Simulation summary

Cu3ZnMg2 [R-3m] by GGA-PBEsol => volume 14 Å³ per atom